DFT results

With PBE, we obtain for InGaSb2 in P3m1 (remark: doubtful) a Voigt–Reuss–Hill shear modulus of 22.17 GPa, a Young's modulus (Voigt–Reuss–Hill average) of 55.99 GPa, a single-crystal elastic constant C11 of 70.96 GPa, a single-crystal elastic constant C12 of 25.99 GPa, a single-crystal elastic constant C13 of 18.55 GPa and a single-crystal elastic constant C33 of 85.76 GPa.

With MACE-MPA-0+D3(BJ) (machine-learned potential), we obtain for CuNbO3 in R-3 a Voigt–Reuss–Hill shear modulus of 16.99 GPa, a Young's modulus (Voigt–Reuss–Hill average) of 48.83 GPa, an energy per atom referenced to the R-3c structure of 28.29 meV/atom and a ν_VRH of 0.437.

With PBEsol, we obtain for ordered AlAs0.5Sb0.5 in R3m (external pressure of 2 GPa) a Voigt–Reuss–Hill shear modulus of 33.03 GPa, a Young's modulus (Voigt–Reuss–Hill average) of 85.49 GPa, a single-crystal elastic constant C11 of 118.8 GPa, a single-crystal elastic constant C12 of 46.08 GPa and a single-crystal elastic constant C13 of 40.90 GPa.

With r2SCAN, we obtain for NaCl-type magnesium selenide a Voigt–Reuss–Hill shear modulus of 46.56 GPa, a Young's modulus (Voigt–Reuss–Hill average) of 113.2 GPa, a single-crystal elastic constant C11 of 124.8 GPa, a single-crystal elastic constant C12 of 37.01 GPa and a single-crystal elastic constant C44 of 48.45 GPa.

With PET-MAD-S 1.6 (machine-learned potential), we obtain for Mo2CSi in R-3m a Voigt–Reuss–Hill shear modulus of 71.71 GPa, a Young's modulus (Voigt–Reuss–Hill average) of 192.8 GPa, a single-crystal elastic constant C11 of 252.1 GPa, a single-crystal elastic constant C12 of 131.6 GPa, a single-crystal elastic constant C13 of 247.4 GPa and a single-crystal elastic constant C33 of 442.0 GPa.

Calculations on Pb2GeSiO8 in Cmm2 with PBEsol (remark: doubtful) yield a Voigt–Reuss–Hill shear modulus of 76.30 GPa, a Young's modulus (Voigt–Reuss–Hill average) of 200.2 GPa, a ν_VRH of 0.312, an isotropic aggregate V_P of 5.915 km s⁻¹, a transverse sound velocity v_t of the polycrystalline aggregate of 3.092 km s⁻¹ and a θ_D from the mean sound velocity of 460.9 K.

Calculations on W8CoPtSi2 in P422 with SevenNet-0 (machine-learned potential) yield a Voigt–Reuss–Hill shear modulus of 55.40 GPa, a Young's modulus (Voigt–Reuss–Hill average) of 155.5 GPa, a single-crystal elastic constant C11 of 349.7 GPa, a single-crystal elastic constant C12 of 293.8 GPa, a single-crystal elastic constant C13 of 209.4 GPa and a single-crystal elastic constant C33 of 322.2 GPa.

With PET-OMat-S (machine-learned potential), we obtain for Fe2Pt2PdNi3 in Pmm2 a Voigt–Reuss–Hill shear modulus of 88.11 GPa and a Young's modulus (Voigt–Reuss–Hill average) of 210.3 GPa.

With PET-OMAD-S+D3(BJ) (machine-learned potential), we obtain for K3SbTe4 in R3c (remark: doubtful) a Voigt–Reuss–Hill shear modulus of 12.31 GPa, a Young's modulus (Voigt–Reuss–Hill average) of 31.79 GPa, an ω_max(Γ) of the simulation cell of 191.7 cm⁻¹, a ν_VRH of 0.291, an isotropic aggregate V_P of 2.958 km s⁻¹ and a transverse sound velocity v_t of the polycrystalline aggregate of 1.606 km s⁻¹.

Measurements on AlN (P63mc) find a shear modulus of 130.8 GPa, a Young's modulus of 340 GPa (ceramic, 98% AlN) and a Poisson's ratio of 0.237 (ceramic, sintered, 4-6 um grains, 1-2% voids). Calculations on AlN in Fm-3m with PBEsol yield a Voigt–Reuss–Hill shear modulus of 228.4 GPa, a Young's modulus (Voigt–Reuss–Hill average) of 531.6 GPa, a single-crystal elastic constant C12 of 167.2 GPa, a single-crystal elastic constant C44 of 310.9 GPa and a ν_VRH of 0.164.

With PET-MAD-S 1.6 (machine-learned potential), we obtain for NaZn3Al in P6/mmm a Voigt–Reuss–Hill shear modulus of 18.50 GPa, a Young's modulus (Voigt–Reuss–Hill average) of 50.08 GPa, a single-crystal elastic constant C11 of 81.92 GPa, a single-crystal elastic constant C12 of 32.85 GPa, a single-crystal elastic constant C13 of 41.89 GPa and a single-crystal elastic constant C33 of 131.1 GPa.

Calculations on WTaS4 in P-3m1 with rVV10 yield a Voigt–Reuss–Hill shear modulus of 31.08 GPa, a Young's modulus (Voigt–Reuss–Hill average) of 79.04 GPa, a single-crystal elastic constant C11 of 202.3 GPa, a single-crystal elastic constant C12 of 61.52 GPa, a single-crystal elastic constant C13 of 10.47 GPa and a single-crystal elastic constant C33 of 59.48 GPa.

Calculations on In3AlP2Sb2 in Amm2 with r2SCAN yield a Voigt–Reuss–Hill shear modulus of 29.74 GPa, a Young's modulus (Voigt–Reuss–Hill average) of 76.14 GPa, a ν_VRH of 0.280, a H_V (empirical estimate) of 4.491 GPa and an isotropic aggregate V_P of 4.462 km s⁻¹.

With EAM (force field), we obtain for CoPtNi2 in Pmmm a Voigt–Reuss–Hill shear modulus of 61.41 GPa, a Young's modulus (Voigt–Reuss–Hill average) of 166.8 GPa, a ν_VRH of 0.358, an isotropic aggregate V_P of 4.578 km s⁻¹, a transverse sound velocity v_t of the polycrystalline aggregate of 2.151 km s⁻¹ and a θ_D from the mean sound velocity of 318.3 K.

Calculations on BiPb2TaO6 in C2/m with PET-OMat-S (machine-learned potential) yield a Voigt–Reuss–Hill shear modulus of 39.24 GPa, a Young's modulus (Voigt–Reuss–Hill average) of 106.0 GPa, a ν_VRH of 0.350, an isotropic aggregate V_P of 4.190 km s⁻¹, a transverse sound velocity v_t of the polycrystalline aggregate of 2.013 km s⁻¹ and a θ_D from the mean sound velocity of 270.6 K.

Calculations on 1T-zirconium diselenide (keeping the SnSe2 lattice) with SevenNet-l3i5+D3(BJ) (machine-learned potential) yield a Voigt–Reuss–Hill shear modulus of 17.38 GPa, a Young's modulus (Voigt–Reuss–Hill average) of 42.63 GPa, a single-crystal elastic constant C11 of 83.38 GPa, a single-crystal elastic constant C12 of 20.79 GPa, a single-crystal elastic constant C13 of 7.67 GPa and a single-crystal elastic constant C33 of 29.16 GPa.

Calculations on MgGeN2 (magnesium germanium nitride) in R-3m (keeping the MgSnN2 lattice) with PET-OMat-S+D3(BJ) (machine-learned potential) yield a Voigt–Reuss–Hill shear modulus of 58.28 GPa, a Young's modulus (Voigt–Reuss–Hill average) of 139.7 GPa, a single-crystal elastic constant C11 of 193.7 GPa, a single-crystal elastic constant C12 of 52.71 GPa, a single-crystal elastic constant C13 of -10.80 GPa and a single-crystal elastic constant C33 of 244.7 GPa.

With PBE, we obtain for ordered InP0.5As0.5 in R3m a Voigt–Reuss–Hill shear modulus of 27.86 GPa, a Young's modulus (Voigt–Reuss–Hill average) of 71.20 GPa, an energy per atom referenced to the P3m1 structure of -8.06 meV/atom, a ν_VRH of 0.278, a H_V (empirical estimate) of 4.206 GPa and an isotropic aggregate V_P of 4.268 km s⁻¹.

Calculations on ordered Cd0.5Zn0.5Cl2 in P2/m with SevenNet-0+D3(BJ) (machine-learned potential) yield a Voigt–Reuss–Hill shear modulus of 9.90 GPa, a Young's modulus (Voigt–Reuss–Hill average) of 25.63 GPa and a ν_VRH of 0.294.

Calculations on CuAlO2 (copper aluminum oxide) in P3m1 with SevenNet-0 (machine-learned potential) yield a Voigt–Reuss–Hill shear modulus of 25.08 GPa, a Young's modulus (Voigt–Reuss–Hill average) of 70.24 GPa, a single-crystal elastic constant C11 of 184.1 GPa, a single-crystal elastic constant C12 of 106.9 GPa, a single-crystal elastic constant C13 of 85.97 GPa and a single-crystal elastic constant C33 of 144.2 GPa.

Calculations on NaLiMn2O4 in P2 with SevenNet-0+D3(BJ) (machine-learned potential) yield a Voigt–Reuss–Hill shear modulus of 37.97 GPa, a Young's modulus (Voigt–Reuss–Hill average) of 101.0 GPa, a ν_VRH of 0.329, an isotropic aggregate V_P of 6.034 km s⁻¹, a transverse sound velocity v_t of the polycrystalline aggregate of 3.044 km s⁻¹ and a θ_D from the mean sound velocity of 466.7 K.

Calculations on WMo3S8 in Imm2 with PET-OMat-S+D3(BJ) (machine-learned potential) yield a Voigt–Reuss–Hill shear modulus of 36.79 GPa, a Young's modulus (Voigt–Reuss–Hill average) of 91.63 GPa and a ν_VRH of 0.245.

With PET-OMAD-S (machine-learned potential), we obtain for cubic tungsten trioxide a Voigt–Reuss–Hill shear modulus of 125.0 GPa, a Young's modulus (Voigt–Reuss–Hill average) of 318.3 GPa, an energy per atom referenced to the P6/mmm structure of -3.35 meV/atom, a ν_VRH of 0.273, an isotropic aggregate V_P of 7.575 km s⁻¹ and a transverse sound velocity v_t of the polycrystalline aggregate of 4.231 km s⁻¹.

With SevenNet-0 (machine-learned potential), we obtain for La2RuAlO6 in P4/mmm a Voigt–Reuss–Hill shear modulus of 58.83 GPa, a Young's modulus (Voigt–Reuss–Hill average) of 160.6 GPa, a single-crystal elastic constant C11 of 306.8 GPa, a single-crystal elastic constant C12 of 164.5 GPa, a single-crystal elastic constant C13 of 134.5 GPa and a single-crystal elastic constant C33 of 301.2 GPa.